Computed values

| Formula | Symmetry | Method | Maximum local magnetic moment [μ_B] | μ_0M_s [T] | Absolute spin polarisation at the Fermi level [%] | E(lowest non-FM order) − E(FM) [meV per magnetic atom] |
|---|---|---|---|---|---|---|
| HfFeRu₂ | Fm3̄m | r2SCAN | 3.40 | 0.83 | 57 | 33.2 |